Computed values

With r2SCAN+rVV10, we obtain for tetragonal Cs2HfI4Cl2 (space group I4/mmm) a ρ of 4.77 g/cm³, an E_compound − E_competing phases of 15 meV per atom and a cohesive energy E_c of 3.62 eV/atom.
With r²SCAN, we obtain for the monoclinic WMoO6(001) surface (space group P21) a surface energy of 0.38 J/m².